Calculated properties

Crystal; Space group; experiment; Method; Result
Tl2BeGeTe4; I-42m; -; r²SCAN shifted to the HSE06 gap+SOC; "refractive index at long wavelengths 3.62; electronic permittivity 13.1; refractive index at 589 nm 3.91; birefringence at long wavelengths 0.196; birefringence at 589 nm 0.832; onset of direct absorption at 1 per μm 1.00 eV"
Y8Ni2Ru; C2/m; -; r²SCAN; "field gradient Vzz (Ni) -3.23 ×10²¹ V/m²; field gradient's asymmetry (Ni) 0.53; quadrupole coupling size (Ni) 12.7 MHz; highest NQR line (Ni) 6.62 MHz; field gradient Vzz (Ru) -3.04 ×10²¹ V/m²; field gradient's asymmetry (Ru) 0.86"
CsGd(SO4)2; R32; -; r²SCAN shifted to the HSE06 gap; "refractive index at long wavelengths 1.54; electronic permittivity 2.36; refractive index at 589 nm 1.55; birefringence at long wavelengths 0.015; birefringence at 589 nm 0.015; Abbe number 92"
CsBeAs; C2/m; -; r²SCAN+rVV10 shifted to the HSE06 gap; "refractive index at 589 nm (at 30° from c) 2.30; refractive index at 589 nm (at 46° from a) 2.79; refractive index at 589 nm (along b) 2.98"
Rb2FeSbF6; I4/mmm; -; r²SCAN+U; "electrons per atom (filled shells, Sb 5p) 1.7; band centre from the valence band top (filled shells, Sb 5p) -3.29 eV; electrons per atom (filled shells, F 2p) 5.7; band centre from the valence band top (filled shells, F 2p) -5.23 eV"
Y4SeS3; P63/mmc; -; HSE; calculated band gap 0.0 eV
Cs2Ce2SnS6; C2/m; -; r²SCAN+rVV10; "mean Bader basin volume (Cs) 38.1 Å³; mean Bader basin volume (Ce) 18.8 Å³; mean Bader basin volume (Sn) 22.3 Å³; mean Bader basin volume (S) 33.3 Å³"
La6Ag5Zn; Immm; -; r²SCAN; "plasma frequency 3.80 eV; rms Fermi velocity 4.49 ×10⁵ m/s; resistivity times mean free path 16.3 ×10⁻¹⁶ Ω m²; lowest plasma frequency 3.75 eV; highest plasma frequency 3.87 eV; resistivity times mean free path along best axis 15.9 ×10⁻¹⁶ Ω m²"
Hf3Zr2Pt3; P6_3/mcm; -; r²SCAN; "mean Bader charge (Hf) 1.52 e; mean Bader charge (Zr) 1.34 e; mean Bader charge (Pt) -2.41 e"
TiCrC; P-62m; -; r²SCAN+SOC; "magnetic anisotropy constant -0.68 MJ/m³; magnetic anisotropy energy -0.13 meV per magnetic atom; spin magnetisation 0.49 T"
CaMgRh4; F-43m; -; r²SCAN; "field gradient Vzz (Ca) 0.00 ×10²¹ V/m²; field gradient Vzz (Mg) 0.00 ×10²¹ V/m²; field gradient Vzz (Rh) 1.69 ×10²¹ V/m²; field gradient's asymmetry (Rh) 0.00"
Nb4CoGe; P4/mcc; -; r²SCAN; "unscreened plasma energy of free electrons 2.29 eV; least unscreened plasma energy over polarisations 2.23 eV; lowest plasmon 19.57 eV; sunlight absorbed by an opaque piece 41 %; daylight through a 10 nm film 16 %; width of hyperbolic range 0.00 eV"
La5Co2B6; R-3m; -; r²SCAN; "mean Bader charge (La) 0.76 e; mean Bader charge (Co) -0.50 e; mean Bader charge (B) -0.47 e"
CdBr; C2/m; -; r²SCAN+rVV10; calculated band gap 2.5 eV
Zr2Mn2Sn; Cmmm; -; r²SCAN; bulk modulus 91 GPa
Na6VO5Br; F-43m; -; r²SCAN shifted to the HSE06 gap; "refractive index at long wavelengths 1.67; electronic permittivity 2.78; refractive index at 589 nm 1.70; Abbe number 27; onset of direct absorption at 1 per μm 4.15 eV; calculated onset above band gap 0.03 eV"
La5NiGe2; Pbam; -; r²SCAN; "nearest neighbours (La–Ni) 2.79 Å; nearest neighbours (La–Ge) 3.16 Å"
In2Sn2Se5; C2/m; -; r²SCAN+rVV10; "mean Bader basin volume (In) 20.0 Å³; mean Bader basin volume (Sn) 25.6 Å³; mean Bader basin volume (Se) 33.5 Å³"
ferroelectric RbH2PO4; -; RbH2PO4 (I-42d): refractive index 1.5 (at 600 nm, in the basal plane, 298 K), refractive index 1.4969 (at 347.2 nm, along c, 298 K); r²SCAN shifted to the HSE06 gap; "refractive index at 589 nm (along a) 1.52; refractive index at 589 nm (along b) 1.54; refractive index at 589 nm (along c) 1.50"
Ba2LaNpS6; P2_1/c; -; r²SCAN+rVV10; "hole mass (along b) 1.7 m_e; hole mass (along c) 2.0 m_e"
EuRuCdH6; F-43m; -; r²SCAN; electron effective mass 0.66 m_e
Mg2Pd5Sn; Pbam; -; r²SCAN; "nearest neighbours (Pd–Sn) 2.67 Å; nearest neighbours (Mg–Pd) 2.68 Å"
(C4H4N2)(C6H2O2F4); P-1; -; r²SCAN+rVV10; "gap slope with pressure -28.7 meV/GPa; calculated gap slope with log volume 0.42 eV; calculated least direct gap slope with log volume -0.15 eV; hydrostatic bulk modulus 14.6 GPa"
Mg2Pt3Ga5; Cmc21; -; r²SCAN; "mean Bader basin volume (Mg) 6.1 Å³; mean Bader basin volume (Pt) 26.6 Å³; mean Bader basin volume (Ga) 15.4 Å³"